First-principles data

Fe₅B₂Si [I4/mcm, tetragonal] by GGA-PBEsol => lattice parameter along the a axis 5.465 Å, lattice constant c 10.17 Å, ρ_calc 7.194 g/cm³, average nearest-neighbor distance ⟨d_NN⟩ 2.092 Å, min. Fe–1NN distance 2.118 Å, longest Fe–neighbour distance in the first coordination sphere 2.173 Å [lab value: a = 5.54, c = 10.32 Å (Cr5B3 type)]
ZrIrNiSn [R3m, rhombohedral], uniaxial [11-20] strain of -1.2% by GGA-PBEsol => lattice parameter along the a axis 4.575 Å, lattice constant c 11.01 Å, ρ_calc 11.69 g/cm³, average nearest-neighbor distance ⟨d_NN⟩ 2.668 Å, longest Zr–neighbour distance in the first coordination sphere 3.230 Å, mean ε_trans 0.792 %
Co₂PtNiN [P4/mmm, tetragonal], at 10 gigapascals by r²SCAN => lattice parameter along the a axis 3.709 Å, lattice constant c 3.793 Å, ρ_calc 12.27 g/cm³, average nearest-neighbor distance ⟨d_NN⟩ 2.017 Å, mean Co-site bond distance (CN = 2) 1.855 Å
MnPdPtO₆ [P312, trigonal] by r2SCAN+rVV10 => lattice parameter along the a axis 5.224 Å, lattice constant c 4.212 Å, ρ_calc 7.546 g/cm³, average nearest-neighbor distance ⟨d_NN⟩ 1.947 Å